formula; space group; system; theory; EA [eV]
AlInSrTe4; -; slab cut parallel to the (100) plane, around 12 Å in thickness, indices relative to the ordered structure's axes, outermost Te exchanged for S; HISS; 3.8
orthorhombic TiWO4(110) slab; Pmc2_1, orthorhombic; 7.2 Å thick; DFT-r2SCAN; 4.4
orthorhombic CuNaF3(100) slab; Pnma, orthorhombic; 11.1 Å thick; DFT-HSE06; 4.2
tetragonal BiAgBa(100) slab; P4/nmm, tetragonal; 7.5 Å thick; DFT-r2SCAN; 3.1